formula	space group	case	functional	remark	result
reaction in water of the H₂PO₄⁻ anion with the silicon nitride model compound Si(NH₂)₂F-NHSiH₃ to break the Si–N bond	-	explicit solvation by 3 further H2O, 1 mol dm⁻³ etchant, by an associative mechanism	LC-ωPBE-D3(BJ)/SMD//B3LYP-D4	this method missed its lab check; no saddle was found, so a constrained structure stands in for it	free energy of the third transition state (Si-N bond breaking) with respect to the isolated reactants at 25 °C 17.4 kJ mol⁻¹
Pd adatom on free-standing single-layer 1H-MoS₂ under 4% biaxial tensile strain, with one S vacancy in the top face and one in the bottom face as close as possible	-	at the energy maximum along the penetration reaction coordinate	r²SCAN+rVV10	-	atom-to-midplane distance of the sheet 0.40 Å; Bader charge on the Pd atom -0.63 e; Hirshfeld magnetic moment of Pd 0.11 Bohr magnetons; total magnetization 2 Bohr magnetons; minimum Pd–Mo separation 2.36 Å; E_def of the sheet 1.78 eV
hexagonal Hf	P6₃/mmc, No. 194	B interstitial, in 1 bar B₂H₆ + 1 bar H₂, provided no compound precipitates	r2SCAN	this method missed its lab check on heats of solution; beyond the dilute limit, so only a formal value	common logarithm of the equilibrium B-to-host atom ratio in solid solution at 100 °C 15.0; common logarithm of the equilibrium B-to-host atom ratio in solid solution at 400 °C 10.6; common logarithm of the equilibrium B-to-host atom ratio in solid solution at 800 °C 8.7
hydroxylated tetragonal SrTiO₃(001) surface with SrO termination in reconstructed form, carrying OH that bridge two Sr and lattice OH, after 0.8 OH per nm² were exchanged for Cl	-	A = 1.21 nm² per surface cell	r²SCAN+rVV10	-	⟨q_Bader⟩, added Cl, CN_Sr = 2 -0.82 e; d(Cl-Sr), mean for added Cl bonded to 2 Sr 2.990 Å
In-Ga-Zn oxide (amorphous, 1:4:1 metal atomic ratio)	-	O atom (neighbours Ga at 1.89 Å (which has 4 O), Ga at 1.93 Å (4 O), Ga at 1.93 Å (4 O)), pristine structure from quench run 1, 1 eV line broadening, absolute energy scale set by the measured peak of ZnO	r²SCAN with a full core hole	such values missed their lab check; a learned potential made the glass	oxygen K-edge XAS onset (0.25 Mb cross-section threshold) 533.01 eV; O K-edge absorption centroid position in the 528–548 eV window 538.31 eV; energy of the absorption maximum in the single-peaked O K-edge spectrum 534.9 eV
gas-phase reaction NbCl5(NMe3) → NbCl5 + NMe3	-	-	a collision-limit estimate on ωB97M-V//PBE0-D3(BJ)	not checked against measurements	upper limit of log10 k∞ (k∞ in s⁻¹) at 200 °C 7.7; upper limit of log10 k∞ (k∞ in s⁻¹) at 300 °C 9.4; upper limit of log10 k∞ (k∞ in s⁻¹) at 400 °C 10.6
reaction Ir(cod)(Cp)* + O* → Ir(cyclo[CCH2CH2CHCHCH2CH2CH])(Cp)* + OH* on Ir(111) precovered with 7.4 O per nm²	-	1.61 nm² cell, cod: 1,5-cyclooctadiene	r²SCAN+rVV10//rev-vdW-DF2	the same calculation in rev-vdW-DF2 missed its lab check on clean surfaces' barriers; the barrier may be too high, as the path starts above the reactants' lowest state; the clean surface's cell may differ in width	coverage-induced shift of the transition-state energy from its clean-surface value, both relative to the gas phase 1.39 eV
adsorbed Al(CH₃)₂F on Pt(111)	-	-	rev-vdW-DF2	a bond is so stretched that an adsorbate may be little more than its pieces	minimum adsorbate–surface Al–Pt distance 2.36 Å; minimum adsorbate–surface C–Pt distance 2.12 Å; intra-adsorbate Al–C bond length 2.55 Å; intra-adsorbate Al–F bond length 1.66 Å
aqueous conversion of [MoO(HPO4)(H2O)4] (distorted octahedral, singlet, ligand bound by 1 phosphoryl O, protonated at phosphoryl O) to [Mo(HPO4)(OH)2(H2O)3] (octahedral, triplet, ligand bound by 1 phosphoryl O, protonated at phosphoryl O)	-	balanced by liquid water; ligand, in any protonation state: phosphate	r²SCAN-D4/SMD//B3LYP-D4 with no outer waters	not checked against measurements	standard Gibbs free energy change at 25 °C -37.3 kJ mol⁻¹
bare wurtzite ZnO(10-10)	-	ordered monolayer of the phosphonic acid C11H25O4P (R-PO(OH)2 → RPO3H* + H*, R = 11-hydroxyundecyl, H* on a surface anion)	r²SCAN+rVV10 on rev-vdW-DF2 geometries	not checked against measurements; a small difference, which magnifies errors; at one density or more, a proton has passed between the heads, so the equation gives their average form	energy change per molecule added on taking the packing density from 2.98 to 3.98 per nm² (negative if energy is released) -3.4 eV
α-Al₂O₃	-	defect pair of a C-on-O substitution and an O vacancy defect, charge -1, C1 symmetry, local vibrational mode: the highest of 2	HSE06 at r²SCAN's lattice	its lab check passed, but had no case like this	ν_harm 1058 cm-1
fluorinated anatase TiO2(101), with 10.3 F per nm²	-	reaction Ti* + 4 F* + Ga(NMe2)3(g) → Ti vacancy + TiF3(NMe2)(g) + GaF(NMe2)2(g) at a top Ti atom (originally bonded to 4 O and 2 F), 1.16 nm² cell	RPBE//r²SCAN+rVV10	r2SCAN+rVV10 missed its lab check on which materials etch	ΔE_overall per atom removed 1.16 eV
6-atom W cluster on bare C54-TiSi₂(001)	-	no reaction with the surface	PBEsol	the same calculation in r2SCAN+rVV10 missed its lab check; rests on an intact structure that is metastable against reacting with the surface; the thin slab distorts; the surface is metastable, as it has a lower form	heaped or upright form energy, taken relative to the flat-lying form -0.31 eV
hexagonal Os	P6₃/mmc, No. 194	one fluorine atom captured by a single vacancy, equilibrium vacancies, 1 bar F₂, compound formation excluded	RPBE on rescaled r²SCAN geometries	not checked against measurements	common logarithm of the equilibrium F-to-host atom ratio in solid solution at 100 °C -48.7; common logarithm of the equilibrium F-to-host atom ratio in solid solution at 400 °C -28.8; common logarithm of the equilibrium F-to-host atom ratio in solid solution at 800 °C -19.4
monoclinic ZrO₂	-	defect pair of an Al-on-Zr substitution and a Ga-on-Zr substitution, charge -2, atom: O with 1 Al at 1.92 Å and 2 Zr at 2.13 to 2.17 Å, 1.9 Å from the defect	r2SCAN	-	O Bader charge q (ground state) -1.42 e; shift in the QTAIM atomic charge of O from its value in the defect-free crystal -0.06 e
indium gallium oxide (amorphous, 3 In per 1 Ga)	-	H atom (of a hydroxyl; nearest O at 0.974 and 1.92 Å; its O has In at 2.13 Å (which has 6 O), Ga at 2.20 Å (5 O), In at 2.25 Å (6 O)) at interstitial H (charge +1; as a hydroxyl; nearest metals Ga at 2.2 Å, In at 2.6 Å, In at 2.6 Å, In at 2.7 Å and In at 2.7 Å)	HSE06 on r²SCAN geometries	such values missed their lab check, which had only other elements; a learned potential made the glass	electric quadrupole coupling constant C_Q of the ²H nucleus 0.267 MHz; η_Q 0.03
reaction Ru(C6H6)(chd)* → Ru(cyclo[CCHCHCHCHCH])(chd)* + H* on Al-terminated RuAl(100) precovered with 1.2 chd per nm²	-	1.61 nm² cell, chd: 1,3-cyclohexadiene	harmonic transition-state theory on RPBE//rev-vdW-DF2	the barrier may be too low, as DFT didn't follow the whole path; any barrier to entering the layer is left out; may be too fast, as any rise to the separated fragments isn't counted	log10(reaction probability per collision from the gas) at 300 °C, site blocking by the layer ignored -19.1
the gas-phase protolysis WF6 + CH3CH2OH → W(CH3CH2O)F5 + HF	-	-	PW6B95-D3(BJ)//ωB97X-D3(BJ)	the same calculation in ωB97M-V missed its lab check on transition metals' reaction enthalpies	reaction enthalpy ΔH_r (298 K) -26.4 kJ mol⁻¹
indium zinc oxide (amorphous, 5 In per 1 Zn)	-	O atom (bonded to 3 In and 1 Zn at 2.15 to 2.22 Å), melt-quench model no. 6, without defects	HSE06 on r²SCAN geometries	such values missed their lab check; a learned potential made the glass	oxygen-17 quadrupolar coupling C_Q 1.04 MHz
orthorhombic Si₂CN₄	Aea2, No. 41	Pt-on-C substitution, Δμ_Pt = 0 eV, Δμ_C = 0 eV, relative to the elemental phases	r²SCAN with HSE06 band edges	the host itself is unstable; the chemical potentials are unsure; not converged with the cell's size; an unsure finite-size correction; not checked against measurements	formation energy (charge -3, Fermi level at VBM) 16.88 eV; formation energy (charge -4, Fermi level at VBM) 22.28 eV
amorphous SiO₂ bearing 4.1 OH groups per square nanometer	-	O atom (in C2H7O3Si; bonded to H and Si; donating an H bond to O) of the adsorbed product of the step O-Si(OMe)3* + H2O → O-Si(OH)(OMe)2* + MeOH (earlier: Si(OMe)4 binds at O-H and loses OMe as MeOH), areal coverage of 0.69 per square nanometer	r²SCAN ΔSCF on r²SCAN+rVV10 geometries	its lab check passed, but had no case like this; one small patch, and a learned potential made the glass; the surface is metastable, as it has a lower form; the product may have lower forms	O 1s core ionization energy (relative to the vacuum level of the surface with no adsorbate, calibrated using one experimental peak) 538.00 eV; binding energy offset of the oxygen 1s photoemission peak from the substrate's own peak -0.20 eV; initial-state part of BE(O 1s) − BE(substrate O 1s) -0.73 eV; final-state contribution to the O 1s core-level shift relative to the substrate peak 0.53 eV
trigonal Cu₂Al₃	P3̄m1, No. 164	freestanding 2.91 nm thick membrane with (101̄0) surface orientation, made, conduction along [0001] at 300 K, 25 layers of atoms, each face ending in aluminum	PBEsol on rescaled r²SCAN geometries	not checked against measurements	ballistic-limit G/W (chemical potential shift Δμ = -0.2 eV) 15.3 G₀/nm; ballistic-limit G/W (chemical potential shift Δμ = -0.1 eV) 13.8 G₀/nm; ballistic-limit G/W (chemical potential shift Δμ = +0.1 eV) 13.7 G₀/nm; ballistic-limit G/W (chemical potential shift Δμ = +0.2 eV) 13.5 G₀/nm
the gas-phase abstraction Zn(C2H5)2 + CH3 → Zn(C2H4)(C2H5) + CH4	-	-	transition-state theory with Eckart tunneling on ωB97M-V//ωB97X-D3(BJ)	-	log10 of the reaction efficiency k/k_coll at 100 °C in the high-pressure limit -8.9; log10 of the reaction efficiency k/k_coll at 200 °C in the high-pressure limit -7.9; log10 of the reaction efficiency k/k_coll at 300 °C in the high-pressure limit -7.3; log10 of the reaction efficiency k/k_coll at 400 °C in the high-pressure limit -6.7
tetragonal Al₃Ti	I4/mmm, No. 139	random distribution of Ti on the Al sublattice, D022 structure, 12.0 per 100 lattice sites (16% of the Al sites), ferromagnetic starting moments	PBEsol	from only two cells; relaxed without spin	typical spacing from one titanium atom to the closest other titanium atom 2.80 Å; typical nearest-neighbor distance from Ti to Al 2.72 Å; typical spacing from one aluminum atom to the closest other aluminum atom 2.74 Å
tetragonal TiAlN₂	I4₁/amd, No. 141	Br diffusing interstitially, at the energy minimum Br displaces one N atom and sits on its lattice site	RPBE on rescaled r²SCAN geometries	not checked against measurements; the small cell strains the interstitial, raising its energy; the small cell strains the saddle, raising its energy; a lower path may have been missed; by separate channels that join only at a higher energy	diffusion barrier in the (001) plane without zero-point correction 3.66 eV; diffusion barrier in the (001) plane with r2SCAN zero-point correction 3.66 eV
an α-In2Se3-type monolayer of AlInSeTe2 (Te-Al-Se-In-Te from the bottom)	-	relaxed from a polar start, fourfold metal below and sixfold above	r²SCAN+rVV10	-	cell parameter a 4.164 Å
N₂H₄* dissociation to 2 NH₂* on the Mo(321) surface covered with 2.7 CH₂CHCH₂ per nm²	-	lateral cell area: 1.11 nm²	harmonic transition-state theory on optB88-vdW//rev-vdW-DF2	the same calculation in rev-vdW-DF2 missed its lab check on clean surfaces' barriers; any barrier to entering the layer is left out	log10(reaction probability per collision from the gas) at 300 °C, site blocking by the layer ignored 0.0
the reaction RhCp(CO)2* → Rh(cyclo[CCHCHCHCH])(CO)2* + H* on Rh(111) precovered with 5.7 CO per nm²	-	1.57 nm² cell	harmonic transition-state theory on RPBE//rev-vdW-DF2	a ligand is bound by another atom than usual; an adsorbate's ring lies on the surface, and has nearly left its metal; the barrier may be too high, as the path starts above the reactants' lowest state	log10 of the site-normalized backward rate constant in s⁻¹ at unit coverages, 300 °C 4.0
H/Si(110) at a coverage of one H on every top-layer Si atom	-	etch step (*Si)(*SiH)Si(OH)2 + H2O(g) + NH3(g) → (*SiH)Si(OH)3 + *SiH + NH3(g) (H2O breaking the Si-Si back bond, with NH3 as the proton's relay; once the site has reacted with 1 H2O), 1.25 nm² slab model	r²SCAN+rVV10	the saddle covers only part of the step	change in zero-point energy from the adsorbed reactant to the transition state -0.01 eV; ZPE correction to the transition-state energy relative to the separated reactants 0.15 eV
the reaction SiCl2I2* → SiClI2* + Cl* on Si-terminated ZrSi2(021) (axes c < a < b)	-	-	harmonic transition-state theory on RPBE//rev-vdW-DF2	the path may rise further; only an estimate, as no saddle converged	log10 of the site-normalized backward rate constant in s⁻¹ at unit coverages, 300 °C 0.7; log₁₀ of the surface reaction probability per collision from the gas phase at 300 °C -9.5
HfO₂:N in the monoclinic P21/c phase, N on 3.12% of the anion sublattice, compensating V_O on 1.56% of sites	-	lattice-matched to the (001) plane of the polar phase at -2% biaxial strain, in its own lowest-energy orientation, Hf₃₂O₆₁N₂ supercell	r²SCAN+rVV10	-	volume per cation site 33.36 Å3; mean in-plane stress (tensile positive) -10.3 GPa
In-Ga-Zn oxide (amorphous, 1:1:4 metal atomic ratio)	-	O atom (neighbours Ga at 1.83 Å (which has 4 O), Zn at 1.92 Å (4 O), In at 2.09 Å (6 O)), melt-quench model no. 6, without defects	r²SCAN ΔSCF	not checked against measurements; a learned potential made the glass	O 1s core-level binding energy shift relative to the O average in the defect-free film 0.40 eV